Simulation summary

formula & symmetry & case & theory & remark & result & lab value \\
\hline
ZnCdMg$_{2}$Se$_{4}$ (11-20) & P3m1, no. 156 & thickness t = 6.3 Å & r2SCAN+D3(BJ)-ATM & - & electron affinity (EA) 3.40 eV & - \\
Y4Au3Zn & P4/mmm & (110) surface, 5.0 Å film & GGA-PBEsol & - & E$_{surf}$ 1.15 J/m2 & - \\
Ni6AuZn5 & P2/m & - & r²SCAN & - & ΔE$_{f}$ -0.19 eV per atom & - \\
Cu3Au-type Pt$_{3}$Ti & - & - & LAK & - & DOS within ~0.4 eV of E$_{F}$ 0.651 states/eV per atom & - \\
AlCuNi$_{2}$ (100) & I4/mmm, no. 139 & thickness t = 3.7 Å & mBEEF & - & DOS within ~0.2 eV of E$_{F}$ 0.559 states/eV per atom & - \\
Ir$_{2}$RuY$_{4}$ (0001) & R-3m, no. 166 & thickness t = 15.5 Å & PBEsol+DMFT & - & calculated band gap E$_{g}$ 0.00 eV & - \\
NaO3 & Imm2 & (100) surface, 9.3 Å film & HSE & - & calculated band gap E$_{g}$ 0.00 eV & - \\
2H-molybdenum diselenide & - & Ni at the Mo position, 1 out of 8 & M06 & doubtful & calculated maximum gap around the Fermi energy 0.775 eV; calculated energy gap between occupied and unoccupied states 0.775 eV & undoped MoSe2 (2H, P63/mmc): band gap 1.1 eV (indirect) \\
Ni$_{2}$Pt$_{2}$Co (11-20) & R3m, no. 160 & thickness t = 7.9 Å & r²SCAN & - & DOS within ~0.2 eV of E$_{F}$ 0.834 states/eV per atom; degree of spin polarisation around E$_{F}$ -61.69 %; largest atomic spin magnetic moment 2.180 Bohr magnetons & - \\
CaY2In9 & P4/mmm & Mg substituting for In (site 1 of 4), 1 in 18 & r2SCAN-L & - & DOS within ~0.4 eV of E$_{F}$ 0.434 states/eV per atom & - \\
Mo$_{11}$V (001) & Immm, no. 71 & thickness t = 19.8 Å & DFT-LDA & - & workfunction 4.45 eV & - \\
ScYRb$_{2}$S$_{4}$ & P-3m1, no. 164 & - & HISS & - & calculated minimum direct band gap 4.234 eV & - \\